DFT results

aqueous cleavage of the Al-O bond of [Al(OH)3-OSi(OH)3]⁻ (a cluster model of a silicate of Al) by H2O2 (keeping its O-O bond), explicit solvation by 3 further H2O, 1 mol dm⁻³ etchant, mechanism in which the metal first coordinates the new ligand by LC-ωPBE-D3(BJ)/SMD//B3LYP-D4 (remark: this method missed its lab check; includes the metal's uptake of water; the metal may hold too few waters; forms with a further bridge, which can be much lower, were left out) → relative Gibbs energy of TS1 (Al-O bond forming and H transfer, 25 °C, separated reactants taken as zero) 53.8 kJ mol⁻¹
5-layer stack of H-MoTe2 in AbA BcB AbA CaC AbA stacking, bottom-up stacking notation, uppercase anions by rev-vdW-DF2 with spin-orbit coupling (remark: not checked against measurements) → CBM energy at 0.63 of the distance from Γ to K, referenced to the top-surface vacuum level -4.155 eV, layer-projected weight of the conduction band minimum (CBM) on layer 1 from the bottom 4 %, layer-projected weight of the conduction band minimum (CBM) on layer 2 from the bottom 12 %, layer-projected weight of the conduction band minimum (CBM) on layer 3 from the bottom 30 %, layer-projected weight of the conduction band minimum (CBM) on layer 4 from the bottom 41 %, layer-projected weight of the conduction band minimum (CBM) on layer 5 from the bottom 14 %
Ir(111) with a (2×2) O adlayer at quarter-monolayer coverage in fcc hollows, band of the bend of CH bonded to two C and Pt (the 5th highest in wavenumber of 6 such; one mode per cell) at the reacting site after the step Pt(MeCp)Me3 → C9H15Pt* + H* (Pt(MeCp)Me3 dissociates at a C-H bond of the ring's methyl), cell covering 1.0 square nanometres by r²SCAN+rVV10 (remark: such values missed their lab check in r2SCAN+rVV10; the product may have lower forms) → harmonic frequency 923 1/cm
gas-phase silylation reaction HfI4 + SiH2Cl2 → Hf(SiHCl2)I3 + HI by r²SCAN-D4//ωB97X-D3(BJ) (remark: not checked against measurements; the saddle lies below the separated products) → ΔH‡ (298 K, singlet path, vs. separated reactants) 176.4 kJ mol⁻¹
amorphous In-Zn oxide (In:Zn = 1:2), O atom (bonded to 1 In and 3 Zn; 3.76 Å from the defect) at an O vacancy (charge 0; the missing O was bonded to 1 In and 3 Zn; nearest metals Zn at 1.7 Å, Zn at 1.8 Å, In at 2.2 Å, Zn at 2.7 Å and In at 3.0 Å) by HSE06 on r²SCAN geometries (remark: such values missed their lab check; a learned potential made the glass; it may ionize in a larger cell; includes a lasting rearrangement of the glass) → electric quadrupole coupling constant C_Q of the O-17 nucleus -1.54 MHz
α-cristobalite SiO2(101) surface with 4.9 single silanol groups per nm², band of the Si-O stretch of OH bonded to Si (mixed with the motion of the slab's own bonds; the higher in wavenumber of 2 such; one mode per cell) at the reacting site after the step Mg-O-H* + HfCl4 → Mg-O-HfCl3* + HCl (earlier: MgCp2 binds at O-H and loses Cp as CpH, then H2O replaces the grafted group's Cp with OH, releasing CpH), cell covering 1.6 square nanometres by r²SCAN+rVV10 (remark: not checked against measurements; the product may have lower forms) → IR intensity per cell with the field normal to the surface 26 km/mol
unsupported 6-cation-layer (010) slab cleaved from ferroelectric o-HfO2 (Pca21), polar along c, 1 × (2 N in place of 3 O) on each face of the 26 Å² cell by one-shot HSE06 on r²SCAN+rVV10 orbitals and geometries (remark: not checked against measurements; the bare film is only metastable) → energy to replace 3 O of the bare film with 2 N, using NH3 and producing H2O (negative if favored) 4.546 eV, Δ(E_vac − E_VBM) relative to the bare film (bulk VBM, mean of the two faces) -0.29 eV
the aqueous conversion of [Ba(C2O4)(OH)(H2O)6]⁻ (distorted dodecahedral, singlet, ligand bound by 1 carboxyl O) to [Ba(C2O4)(OH)(H2O)4]⁻ (capped trigonal prismatic, singlet, ligand bound by 2 carboxyl O), balanced by liquid water; ligand, in any protonation state: oxalate by r²SCAN-D4/SMD//B3LYP-D4 with no outer waters (remark: not checked against measurements) → standard Gibbs free energy change at 25 °C -2.6 kJ mol⁻¹
non-crystalline In-Ga oxide of metal composition In:Ga = 1:5, Ga atom (bonded to 4 O at 1.82 to 1.91 Å), defect-free, melt-quenched sample 4 by HSE06 on r²SCAN geometries (remark: such values missed their lab check; a learned potential made the glass; the sign means little, as η is near 1) → gallium-71 quadrupolar coupling C_Q 23.3 MHz
β-ZrF4(100) with one added ZrF4 unit, ligand transfer F* + AlCl3 → Cl* + AlFCl2, which hands Cl to the added Zr atom (originally bonded to 6 F), 1.54 nm² cell by r²SCAN+rVV10 (remark: not checked against measurements) → reactant adsorption energy before reaction (negative means binding) -1.99 eV, E_rxn, isolated reactants to isolated products 0.08 eV, reaction energy from the separated reactants to the adsorbed products, before desorption -1.38 eV, desorption energy (E_des) of the gas-phase product 1.46 eV
OC(O)CHCO adsorbed on Pt(111) by rev-vdW-DF2 (remark: this method missed its lab check) → formation energy referenced to gas-phase H2O, CH4 and H2 5.01 eV
non-crystalline Ga-Zn oxide of metal composition Ga:Zn = 1:5, Ga atom (with a share of the trapped electrons; neighbours O at 1.89, 1.90 and 1.90 Å; nearest metal Zn at 2.42 Å; 1.62 Å from the defect) at an O vacancy (charge 0; the missing O was bonded to 1 Ga and 3 Zn; nearest metals Zn at 1.6 Å, Ga at 1.6 Å, Zn at 2.4 Å, Zn at 2.4 Å and Ga at 3.2 Å) by r²SCAN (remark: a learned potential made the glass) → s-electron gain inside the atomic sphere vs. the same atom with no defect 0.10
polar orthorhombic (Pca21) HfO2 with Sc on 6.25% of the cation sites and compensating vacancies on 1.56% of the O sites, (001) film at +1% biaxial strain, one quasi-random Hf30Sc2O63 cell, uniform polarization reversal with the polar and spacer layers swapping roles by PBEsol (remark: not checked against measurements) → polarisation switching barrier 36.5 meV per formula unit, total energy change on polarization reversal with the dopant configuration frozen 10.0 meV per formula unit, Psp (half the switching charge along c) 47.5 μC/cm²
wurtzite AlN (#186), Ga-on-Al substitution next to a C-on-N substitution, energetically preferred configuration in each charge state by DD-r²SCAN (remark: not checked against measurements) → lowest principal elastic dipole moment at charge +1 and EF = Ev (positive sign: defect expands the lattice) 3.3 eV, intermediate principal component of the defect elastic dipole in charge state +1, Fermi energy at the valence-band maximum, positive for a defect that expands the host 9.3 eV, largest principal value of the elastic dipole tensor in charge state +1 with the Fermi level at the VBM (positive for lattice expansion) 12.6 eV
O vacancy near the interface of SiO2 on Si0.25Ge0.75(001) at its own lattice constant, 0.1 Å into the Si0.25Ge0.75 from interface 1, total charge 0, reaction: Si-Si + H2 → Si-H + H-Si by RPBE (remark: one path at one site in one model; may include a change elsewhere in the stack; not checked against measurements) → reverse barrier 1.80 eV
Ge dangling bond (backed by three Si) with added F near the interface of SiO2 on relaxed Si0.75Ge0.25(001), Si0.75Ge0.25 side of interface 2, d = 0.6 Å by HSE06 (remark: one site in one model) → total spin moment in charge state 0 0.00 μ_B, shortest bond distance from the F atom, to a neighbouring Ge, charge state 0 1.751 Å, IAO atomic charge of F for the defect in charge state 0 -0.53 e